Calculated properties

At the DFT (r2SCAN) level, Hf0.5Zr0.5O2 with the monoclinic P21/c structure, Yb acceptors on 12.5% of the cation sublattice, O-site vacancies (3.12%) providing charge compensation (relaxed lattice parameters and positions (zero stress), one Hf14Zr14Yb4O62 SQS, no configurational averaging) shows a mean static permittivity (at fixed strain) of 17.9, a lowest principal static permittivity (at fixed strain) of 15.3, a middle principal static permittivity (at fixed strain) of 18.4 and a highest principal static permittivity (at fixed strain) of 20.0. At the DFT (r2SCAN) level, a H_i-Vac_As pair in CuAu-I ordered InGaAs2 [P-4m2] (net charge +2 e, In/Ga ordering on alternate (001) planes, unlike the near-random real alloy) shows a Bader charge of In (mean over 2 atoms 2.2 Å from the defect's centre) of 0.74 e, a Bader charge of Ga (mean over 2 atoms 3.4 Å from the defect's centre) of 0.62 e, a Bader charge of As (mean over 6 atoms 4.0 Å from the defect's centre) of -0.68 e, a Bader charge of As (mean over 4 atoms 4.4 Å from the defect's centre) of -0.69 e and a Bader charge of Ga (one atom 4.6 Å from the defect's centre) of 0.68 e. At the r²SCAN+rVV10 level, monolayer MoS2 + 11.5 H/nm² adsorbed (cell area 1.40 nm²) (remark: a rebuilt layer, which a real surface needn't reach) shows a highest occupied level of the slab (relative to vacuum) of -4.69 eV and a lowest unoccupied level of the slab (relative to vacuum) of -4.23 eV. According to rev-vdW-DF2//r²SCAN+rVV10, the reaction Hf(OiPr)4 → Hf(OiPr)3* + OiPr* (Hf(OiPr)4 = tetraisopropoxohafnium) at a full inhibitor layer of aniline (bound by aniline → C6H6N* + ½ H2; 2.0 per nm²), less one molecule per cell, on bare W(110) (1.48 nm² cell) (remark: not checked against measurements; an unconfirmed saddle) has a transition-state energy (relative to the separated reactants) of -2.13 eV, an activation barrier (from the adsorbed state) of 0.64 eV and a shift of the transition-state energy by the inhibitor (inhibited less uninhibited surface, each at its best site) of 0.77 eV. According to HSE06-D3(BJ)//r²SCAN+rVV10, the reaction O-H* + Hf(NEtMe)4 → O-Hf(NEtMe)3* + HNEtMe (Hf(NEtMe)4 = tetrakis(ethylmethylamido)hafnium) at a full inhibitor layer of bis(dimethylamino)dimethylsilane (bound by SiMe2(NMe2)2 + H* → SiC4H12N* + C2H7N; 2.1 per nm²) on amorphous SiO2 with 4.1 OH per 100 Å² of surface (supercell area of 1.45 nm²) (remark: not checked against measurements; from a constrained structure, not a true saddle; one patch of a glass that a learned potential made; the slab has a lower form) has a transition-state energy (relative to the separated reactants) of 0.06 eV and an activation barrier (from the adsorbed state) of 0.92 eV. According to r²SCAN + T-matrix and Boltzmann transport, interstitial Li in diamond cubic Si [Fd-3m] (charge +1, no free-carrier scattering, 1e20 defects/cm³) (remark: this method missed its lab check on dopants that give free carriers) has a mean phonon-defect scattering rate from the force-constant change alone (1 THz) of 0.0059 ns⁻¹, a mean phonon-defect scattering rate from the force-constant change alone (1.5 THz) of 0.034 ns⁻¹, a mean phonon-defect scattering rate from the force-constant change alone (2 THz) of 0.12 ns⁻¹, a mean phonon-defect scattering rate from the force-constant change alone (3 THz) of 1.2 ns⁻¹, a mean phonon-defect scattering rate from the force-constant change alone (4 THz) of 14 ns⁻¹ and a mean phonon-defect scattering rate from the force-constant change alone (6 THz) of 43 ns⁻¹. According to DFT (r2SCAN), an In atom (bonded to 5 O; 3.28 Å from the defect) at an O vacancy holding one H (charge +1; as H on metal; the missing O was bonded to 3 In and 1 Zn; nearest metals Zn at 2.0 Å, In at 2.1 Å, In at 2.2 Å, In at 2.7 Å and Zn at 2.8 Å) in amorphous ternary oxide containing indium and zinc in a mole ratio of 1 to 3 (remark: such values missed their lab check, which had only other elements; a learned potential made the glass) has a quadrupole coupling C_Q of ¹¹⁵In of 204 MHz and a field-gradient asymmetry η of 0.82. At the r²SCAN+rVV10 level, Sr-doped polar orthorhombic HfO2 (Pca2₁) with Sr on 3.12% of cation sites and charge-compensating vacancies on 1.56% of O sites ((001) epitaxial film, -3% biaxial strain, alloy modeled by one Hf31SrO63 SQS) shows a density of 10.737 g/cm³ and an effective polar phonon frequency of 331 cm-1. At the harmonic transition-state theory on RPBE//rev-vdW-DF2 level, the reaction CH3C(CH)NCHC* → CH3C(CH)N* + CHC* on Si-terminated CoSi2(111) shows a log10 of the forward rate constant in s⁻¹ (200 °C) of 0.8, a log10 of the forward rate constant in s⁻¹ (300 °C) of 3.2, a log10 of the forward rate constant in s⁻¹ (400 °C) of 4.9 and a log10 of the backward rate constant in s⁻¹ (300 °C, per site at unit coverages) of 4.8. At the LAK on r²SCAN geometries level, an O atom (bonded to 3 In and 1 Ga at 1.87 to 2.42 Å) in amorphous InGaZnO4 of low density (5.53 g/cm³) (defect-free, quenched sample 2) (remark: such values missed their lab check; a learned potential made the glass) shows a quadrupole coupling C_Q of ¹⁷O of 2.63 MHz. According to dielectric-dependent range-separated hybrid r²SCAN, S-substitutional Y in freestanding ML 2H-WS2 (remark: such values missed their lab check) has a transition level above valence band (+1/0) of 0.95 eV, a transition level below conduction band (+1/0) of 1.98 eV, a transition level relative to the vacuum level (+1/0) of -5.48 eV, a transition level above valence band (0/-1) of 2.11 eV, a transition level below conduction band (0/-1) of 0.82 eV and a transition level relative to the vacuum level (0/-1) of -4.32 eV. According to PBEsol on rescaled r²SCAN geometries, a freestanding NW (wire axis ∥ [110], D = 0.58 nm) of MoSi2 [I4/mmm] (longitudinal transport at 300 K, one 9-atom Mo3Si6 unit per period) (remark: not checked against measurements; partly reconstructed from the ideal cut; gapped, so only thermal carriers conduct and the value is very unsure) has a ballistic conductance of 0.0605 G₀, a ballistic conductance per cross-sectional area of 0.0177 ×10¹⁵ S/m², a ratio to the bulk's ballistic conductance per area of 0.146 and a ratio to the bulk's conductivity (at the same constant relaxation time) of 0.0552.